An O atom (bonded to 2 Ga and 1 Zn at 1.80 to 1.96 Å) in amorphous GaZnO_x (Ga/Zn = 1/1) (defect-free, quenched sample 8) was studied in r²SCAN (remark: such values missed their lab check; a learned potential made the glass), where its ¹⁷O quadrupolar coupling constant C_Q equals 3.77 MHz and its electric field gradient asymmetry parameter equals 0.71.
Within HSE06 on r2SCAN geometries, an O atom (bonded to 2 In and 1 Ga at 1.85 to 2.12 Å) in amorphous In-Ga oxide (In:Ga = 2:1) (defect-free, quenched sample 4) (remark: such values missed their lab check; a learned potential made the glass) is found to have a ¹⁷O quadrupolar coupling constant C_Q of 5.87 MHz.